DFT results

## ZnSc₃N [Pm3̄m]
DFT-r2SCAN results
volume: 16.9 Å³ per atom

## AlGeF₅ [P2₁2₁2₁]
HSE06, on the structure from r2SCAN, of the electrons alone, at long wavelengths results
birefringence in HSE06: 0.030
refractive index in HSE06: 1.522

## Ag2ZnGeS4 [I-42m], (102) surface
DFT-r2SCAN results
surface energy: 0.45 J/m²

## Ti₃GeN₂ [P6₃/mmc]
DFT-r2SCAN results
bulk modulus: 210 GPa

## Al₂CuSi₂As₅ [C2]
DFT-r2SCAN results
bulk modulus: 81 GPa

## NiMg₄O₅ [P6₃/mmc]
r2SCAN+U results
volume: 9.3 Å³ per atom

## Ta₂N [P3̄1m], spin-orbit: if heavy
the Boltzmann equation for a metal (on r2SCAN's electron-phonon coupling, with PBEsol's spin-orbit correction) results
phonon-limited resistivity at 300 K: 32.83 μΩ cm
phonon-limited resistivity at 300 K along the best direction in r2SCAN, with any correction for spin-orbit coupling: 20.62 μΩ cm
ratio of the highest to the lowest resistivity by direction in r2SCAN, with any correction for spin-orbit coupling: 2.26
mean free path of electrons at 300 K in r2SCAN, with any correction for spin-orbit coupling: 5.4 nm
Drude lifetime of the electrons at 300 K in r2SCAN, with any correction for spin-orbit coupling: 9.9 fs
resistivity at 300 K of a square wire 8 nm wide in r2SCAN, with any correction for spin-orbit coupling: 29.3 μΩ cm
experiment: Ta2N (phase not stated): resistivity = 263 μΩ cm (293 K)

## Mo₃C₂ [R3̄c]
isotropic Eliashberg theory in r2SCAN results
superconducting temperature by isotropic Eliashberg theory: 25.2 K
experiment: Mo3C2 (complex hexagonal, P63/mmc): superconducting temperature = 9 K (transition midpoint, quenched, sensitive to quench severity)

## CTe₂(2 0 3) slab [Cmce]
r2SCAN+rVV10 results
surface energy: 0.17 J/m²

## Ta3C2S2 [R-3m]
r2SCAN, from the Fermi surface results
mean plasma frequency: 3.01 eV

## Sr₂Na₂N(011̄4) slab [P3̄m1]
DFT-r2SCAN results
work function: 2.54 eV

## Cd₂Si₃Se₈ [P4̄], bands: hse06, direction: fastest, kelvin: 300, field: 100, length: 50
ensemble Monte Carlo (on r2SCAN's valleys corrected by HSE06) results
maximum drift velocity of electrons: 1.07 10⁷ cm/s
field at which electrons reach 90% of their maximum velocity: 79 kV/cm
drift velocity of electrons at 100 kV/cm: 1.04 10⁷ cm/s
mean energy of electrons at 100 kV/cm: 0.136 eV
mean velocity of electrons over their first 50 nm at 100 kV/cm: 1.06 10⁷ cm/s
electron mobility along the field by Monte Carlo: 190 cm²/(V s)